Within MACE-MPA-0+D3(BJ) (machine-learned potential), Cu2MgSiO4 in C2/m is found to have a formation enthalpy of -1.97 eV per atom. La6Zn4AlIn in I4/mmm, no. 139 was studied in rev-vdW-DF2 (remark: doubtful: it includes the strain energy of another functional's geometry), where its formation enthalpy equals -0.37 eV per atom. Within DFT (LDA), Ca2AgIn in P4/mmm, no. 123 is found to have a formation enthalpy of -0.42 eV per atom. YIrP in P-62m, no. 189 was studied in PET-OMat-S (machine-learned potential), where its formation enthalpy equals -1.15 eV per atom. AgNi2VS4 in P-42m, no. 111 was studied in r2SCAN+rVV10, where its formation enthalpy equals -0.66 eV per atom. Within LDA+SOC, PbCdS2 in P3m1, no. 156 (remark: doubtful: it includes the strain energy of another functional's geometry) is found to have a formation enthalpy of -0.48 eV per atom. Lu2Sc2S4Br3Cl in Fmm2 was studied in PET-OMAD-S+D3(BJ) (machine-learned potential), where its formation enthalpy equals -2.03 eV per atom. Y4SeS3Te2 in C2, no. 5 was studied in DFT (LDA) (remark: doubtful: it includes the strain energy of another functional's geometry), where its formation enthalpy equals -1.90 eV per atom. Within DFT (r2SCAN), TaWCoRu5 in Immm, no. 71 is found to have a formation enthalpy of -0.07 eV per atom. W5Au in Cmmm, no. 65 was studied in MS-PBEl, where its formation enthalpy equals 0.25 eV per atom. Zn2Sc2Zr in I4/mmm was studied in SevenNet-l3i5 (machine-learned potential), where its formation enthalpy equals -0.17 eV per atom. Y3N2 in R-3m, no. 166 was studied in vdW-DF3-opt1, where its formation enthalpy equals -1.57 eV per atom. Within r2SCAN+D3(BJ)-ATM, LiYS2 in I41/amd, no. 141 is found to have a formation enthalpy of -2.21 eV per atom. Within DFT (r2SCAN), IrAg2Cu3 in P2/m, no. 10 is found to have a formation enthalpy of 0.19 eV per atom. Within DFT (r2SCAN), YAuGe in P63mc is found to have a formation enthalpy of -0.93 eV per atom. Within LAK, Y2InP in R-3m, no. 166 is found to have a formation enthalpy of -1.13 eV per atom. Within r2SCAN+SOC, LaGa2Al4 in Cmmm, no. 65 is found to have a formation enthalpy of -0.32 eV per atom. MgScYAl in F-43m was studied in DFT-PBEsol, where its formation enthalpy equals -0.29 eV per atom. Within hybrid DFT (HSE06), Rb2AuBr3Cl in Amm2, no. 38 is found to have a formation enthalpy of -1.23 eV per atom. Within PET-OMat-S (machine-learned potential), ScMoCr4 in F-43m, no. 216 is found to have a formation enthalpy of 0.04 eV per atom. Lu2Cl3I3 in P-6, no. 174 was studied in hybrid DFT (HSE06) (remark: doubtful: it includes the strain energy of another functional's geometry), where its formation enthalpy equals -1.93 eV per atom. LaScS2 in R3m was studied in DFT (r2SCAN), where its formation enthalpy equals -2.22 eV per atom. In2Ga2P3Sb in R3m, no. 160 was studied in hybrid DFT (HSE06) (remark: doubtful: it includes the strain energy of another functional's geometry), where its formation enthalpy equals -0.31 eV per atom. Within DFT-PBEsol, MgZnSn in F-43m is found to have a formation enthalpy of -0.12 eV per atom. Within PET-MAD-S 1.6 (machine-learned potential), ZrSn2Te6 in R-3, no. 148 (remark: doubtful: it includes the strain energy of another functional's geometry) is found to have a formation enthalpy of -0.43 eV per atom. Within hybrid DFT (HSE06), Zn3PbTe4 in P-43m, no. 215 is found to have a formation enthalpy of -0.43 eV per atom. AlTlSb2 in I-42d, no. 122 was studied in PET-MAD-S 1.6 (machine-learned potential), where its formation enthalpy equals -0.10 eV per atom. LuGeTe3 in P-31m was studied in HSE06+D3(BJ), where its formation enthalpy equals -0.83 eV per atom. Within DFT-PBEsol, Ag4Pt2GaSi in P-6m2, no. 187 is found to have a formation enthalpy of -0.17 eV per atom. Cd3Mg2S5 in I-4m2, no. 119 was studied in mBEEF (remark: doubtful: it includes the strain energy of another functional's geometry), where its formation enthalpy equals -1.11 eV per atom. Ta3V2N5 in P-6m2, no. 187 was studied in SevenNet-0 (machine-learned potential), where its formation enthalpy equals -0.96 eV per atom. Within r2SCAN+rVV10, Ca2Pd2CoNiP4 in C222, no. 21 (remark: doubtful: it includes the strain energy of another functional's geometry) is found to have a formation enthalpy of -0.86 eV per atom.